First-principles data

Crystal	System	Functional	Remark	Result
a-InGaZnO (In:Ga:Zn = 4:1:1)	O atom (neighbours Ga at 1.82 Å (which has 4 O), In at 2.08 Å (5 O), In at 2.11 Å (4 O); 2.57 Å from the defect) at an O vacancy (charge 0; the missing O was bonded to 2 In and 1 Ga; nearest metals In at 1.3 Å, In at 1.9 Å, Ga at 2.6 Å, Zn at 3.1 Å and In at 3.9 Å), 1 eV broadening, energies calibrated against the measured ZnO peak	r2SCAN with half a core hole	not checked against measurements; a learned potential made the glass	peak cross-section of the O K-edge absorption (1st of 3 peaks) 0.68 Mb; peak cross-section of the O K-edge absorption (2nd of 3 peaks) 0.99 Mb; peak cross-section of the O K-edge absorption (3rd of 3 peaks) 1.13 Mb
amorphous In-Ga-Zn oxide (In:Ga:Zn = 3:1:2)	O atom (neighbours Zn at 1.95 Å (which has 4 O), Zn at 2.14 Å (4 O), In at 2.16 Å (5 O), In at 2.25 Å (5 O); 2.63 Å from the defect) at an O vacancy (charge 0; the missing O was bonded to 1 In and 3 Zn; nearest metals In at 1.7 Å, Zn at 2.0 Å, Zn at 2.3 Å, Zn at 2.5 Å and Zn at 3.4 Å), 1 eV broadening, energy scale calibrated to ZnO's measured peak	r2SCAN with a full core hole	not checked against measurements; a learned potential made the glass; it may ionize in a larger cell	peak cross-section of the O K-edge absorption (1st of 3 peaks) 0.94 Mb; peak cross-section of the O K-edge absorption (2nd of 3 peaks) 0.76 Mb; peak cross-section of the O K-edge absorption (3rd of 3 peaks) 0.59 Mb
amorphous In-Ga-Zn oxide (In:Ga:Zn = 1:2:1)	mean spectrum of 8 random O atoms, defect-free, quenched sample 8, 1 eV broadening, energy scale calibrated to ZnO's measured peak	r2SCAN with half a core hole	not checked against measurements; a learned potential made the glass	peak cross-section of the O K-edge absorption (the only peak) 0.99 Mb
amorphous In-Ga-O with In:Ga = 3:1	O atom (neighbours Ga at 1.82 Å (which has 5 O), Ga at 1.96 Å (6 O), In at 2.13 Å (6 O), In at 2.38 Å (6 O)), non-defective cell, melt-quench realization 8, spectrum broadened by 1 eV, photon energies calibrated using the experimental ZnO peak	r2SCAN with half a core hole	not checked against measurements; a learned potential made the glass	peak cross-section of the O K-edge absorption (1st of 3 peaks) 0.83 Mb; peak cross-section of the O K-edge absorption (2nd of 3 peaks) 1.08 Mb; peak cross-section of the O K-edge absorption (3rd of 3 peaks) 0.94 Mb
amorphous In-Zn-O with In:Zn = 1:2	O atom (of a hydroxyl; neighbours Zn at 2.02 Å (which has 4 O), In at 2.16 Å (5 O), In at 2.34 Å (6 O); H at 1.010 Å; 1.01 Å from the defect) at interstitial H (charge +1; as a hydroxyl; nearest metals Zn at 2.4 Å, Zn at 2.6 Å, Zn at 2.6 Å, In at 2.7 Å and In at 2.8 Å), 1 eV broadening, energies calibrated against the measured ZnO peak	LAK with a full core hole on r2SCAN geometries	not checked against measurements; a learned potential made the glass	peak cross-section of the O K-edge absorption (1st of 2 peaks) 0.75 Mb; peak cross-section of the O K-edge absorption (2nd of 2 peaks) 1.63 Mb
amorphous Ga-Zn-O with Ga:Zn = 1:1	O atom (neighbours Ga at 1.91 Å (which has 4 O), Zn at 1.92 Å (4 O), Zn at 1.98 Å (4 O), Zn at 2.17 Å (4 O); 3.84 Å from the defect) at an O vacancy (charge 0; the missing O was bonded to 2 Ga and 1 Zn; nearest metals Ga at 1.5 Å, Ga at 1.7 Å, Ga at 3.5 Å, Ga at 3.6 Å and Zn at 3.6 Å), 1 eV broadening, energies calibrated against the measured ZnO peak	r2SCAN with half a core hole	not checked against measurements; a learned potential made the glass; includes a lasting rearrangement of the glass	peak cross-section of the O K-edge absorption (1st of 2 peaks) 1.41 Mb; peak cross-section of the O K-edge absorption (2nd of 2 peaks) 0.52 Mb
a-Ga2O3	O atom (neighbours Ga at 1.81 Å (which has 4 O), Ga at 1.82 Å (5 O), Ga at 2.09 Å (6 O)), non-defective cell, melt-quench realization 8, spectrum broadened by 1 eV, photon energies calibrated using the experimental ZnO peak	LAK with a full core hole on r2SCAN geometries	not checked against measurements; a learned potential made the glass	peak cross-section of the O K-edge absorption (1st of 3 peaks) 1.07 Mb; peak cross-section of the O K-edge absorption (2nd of 3 peaks) 0.66 Mb; peak cross-section of the O K-edge absorption (3rd of 3 peaks) 0.61 Mb
amorphous Ga-Zn-O with Ga:Zn = 2:1	O atom (neighbours Zn at 1.83 Å (which has 3 O), Zn at 1.87 Å (4 O), Zn at 1.89 Å (4 O)), non-defective cell, melt-quench realization 6, spectrum broadened by 1 eV, photon energies calibrated using the experimental ZnO peak	LAK with a full core hole on r2SCAN geometries	not checked against measurements; a learned potential made the glass	peak cross-section of the O K-edge absorption (1st of 3 peaks) 1.00 Mb; peak cross-section of the O K-edge absorption (2nd of 3 peaks) 0.56 Mb; peak cross-section of the O K-edge absorption (3rd of 3 peaks) 0.50 Mb
amorphous In-Zn-O with In:Zn = 2:1	O atom (of a hydroxyl; neighbours In at 2.13 Å (which has 5 O), Zn at 2.25 Å (4 O), In at 2.28 Å (6 O); H at 1.018 Å; 1.02 Å from the defect) at interstitial H (charge +1; as a hydroxyl; nearest metals In at 2.5 Å, In at 2.6 Å, Zn at 2.7 Å, In at 2.8 Å and Zn at 2.9 Å), 1 eV broadening, energies calibrated against the measured ZnO peak	r2SCAN with a full core hole	not checked against measurements; a learned potential made the glass	peak cross-section of the O K-edge absorption (1st of 2 peaks) 0.84 Mb; peak cross-section of the O K-edge absorption (2nd of 2 peaks) 1.32 Mb
a-InGaZnO (In:Ga:Zn = 1:4:1)	O atom (of a hydroxyl; neighbours Ga at 1.93 Å (which has 4 O), Ga at 1.98 Å (5 O); H at 1.003 Å; 1.0 Å from the defect) at interstitial H (charge +1; as a hydroxyl; nearest metals Ga at 2.3 Å, Ga at 2.4 Å, Ga at 2.7 Å, Ga at 3.0 Å and Ga at 3.0 Å), 1 eV broadening, energies calibrated against the measured ZnO peak	r2SCAN with half a core hole	not checked against measurements; a learned potential made the glass	peak cross-section of the O K-edge absorption (1st of 2 peaks) 1.10 Mb; peak cross-section of the O K-edge absorption (2nd of 2 peaks) 1.78 Mb
amorphous Ga-Zn-O with Ga:Zn = 1:5	O atom (neighbours Zn at 1.93 Å (which has 4 O), Zn at 1.97 Å (4 O), Zn at 2.02 Å (4 O), Zn at 2.05 Å (4 O)), non-defective cell, melt-quench realization 2, spectrum broadened by 1 eV, photon energies calibrated using the experimental ZnO peak	LAK with a full core hole on r2SCAN geometries	not checked against measurements; a learned potential made the glass	peak cross-section of the O K-edge absorption (1st of 2 peaks) 1.26 Mb; peak cross-section of the O K-edge absorption (2nd of 2 peaks) 0.40 Mb
amorphous In-Zn-O with In:Zn = 1:5	O atom (of a hydroxyl; neighbours Zn at 2.00 Å (which has 5 O), Zn at 2.00 Å (4 O), Zn at 2.02 Å (4 O); H at 1.022 Å; 1.02 Å from the defect) at interstitial H (charge +1; as a hydroxyl; nearest metals Zn at 2.4 Å, Zn at 2.4 Å, Zn at 2.4 Å, Zn at 2.5 Å and Zn at 2.5 Å), 1 eV broadening, energies calibrated against the measured ZnO peak	LAK with a full core hole on r2SCAN geometries	not checked against measurements; a learned potential made the glass	peak cross-section of the O K-edge absorption (the only peak) 1.38 Mb